Calculated properties

- Zr₂Pd₉Cu in No. 123, neutral copper antisite on the palladium site (Cu_Pd) (site 2 of 4), vs. pure elements, 24 atoms/cell: rMS-RPBEl (remark: doubtful: it includes the strain energy of another functional's geometry) energy of formation 0.64 eV